First-principles data

PBE0 predicts that monoclinic GdNbO₄ (+2% strain along the [010] axis, no transverse cell relaxation) has a largest on-site spin moment of 6.941 μB.

PET-OMAD-S (machine-learned potential) predicts that Sc₄Sb₂PS (space group P4/mmm) has a cell volume per atom of 21.3 A^3/atom.

r²SCAN predicts that the chromium tantalum molybdenum carbide Cr₂TaMoC₄ (space group Pmm2) has a lattice constant a of 2.861 Å, a unit-cell parameter b of 5.447 Å, a c-axis length of 4.960 Å, a density ρ of 9.213 g/cc, an average nearest-neighbor distance ⟨d_NN⟩ of 2.091 Å and a shortest Ta nearest-neighbour distance of 2.217 Å.

PBEsol gives UGa intermetallic (space group Cmmm) (unrelaxed symmetry: Cmcm) a spin polarization near the Fermi level of 3.97 % and a total-energy difference E − E_Cmmm of 3.12 meV per atom.